DFT results

crystal & case & functional & remark & IR band intensity per simulation cell (electric field along the surface normal) [km/mol] \\
\hline
H-covered Si(001)-2×1 & band of the Si-H stretch of SiH bonded to two Si (one mode per cell) at the reacting site after the step H* + H* → H2(g) (with both atoms from the first of two neighbouring top atoms that aren't dimerised (SiH-H and SiH-H); each site atom also has an outer H), 2.4 nm² cell & r²SCAN+rVV10 & not checked against measurements; this method's intensities are noisy on Si and Ge, and weak ones by twofold or more; the product may have lower forms & 14 \\
α-cristobalite SiO2(101) with 4.9 single silanols per nm² & band of the torsion of OH bonded to Si (one mode per cell) at the reacting site after the step Hf-O-H* + ZrCl4 → Hf-O-ZrCl3* + HCl (earlier: HfCl4 binds at O-H and loses Cl as HCl, then H2O replaces the grafted group's Cl with OH, releasing HCl (three times)), 1.6 nm² cell & r²SCAN+rVV10 & not checked against measurements; the product may have lower forms; less sure, as it couples to atoms that were held & 0.2 \\